Simulation summary

DFT-PBEsol gives the vanadium tantalum oxide VTaO4 (I-4m2) (-3% biaxial strain in (110), no Poisson relaxation) an electronic density of states near the Fermi level (within about 0.2 eV) of 0.500 states/eV per atom, a near-E_F spin polarization of 90.39 %, a largest atomic spin magnetic moment of 1.690 Bohr magnetons, a strain energy E_s of 27.00 meV per atom and a half-trace of the in-plane stress tensor (compression negative) of -11.70 GPa.
DFT-PBE predicts that the Zr-Ni-Al compound ZrNiAl (P-62m) (ε_biax = +1% in the (11-20) plane) has an electronic density of states near the Fermi level (within about 0.2 eV) of 0.559 states/eV per atom, a strain energy E_s of 2.032 meV per atom and a half-trace of the in-plane stress tensor (compression negative) of 2.056 GPa.
DFT (LDA) gives hcp Cd (P63/mmc) (+2.25% uniaxial strain along [11-20]) an electronic density of states near the Fermi level (within about 0.2 eV) of 0.298 states/eV per atom and a Fermi-surface average of v_F of 12.04 10⁵ m/s.
DFT-PBEsol predicts that ordered In0.5Ga0.5P0.5Sb0.5 (R3m) has an electronic density of states near the Fermi level (within about 0.2 eV) of 0.157 states/eV per atom and a Fermi-surface average of v_F of 3.676 10⁵ m/s.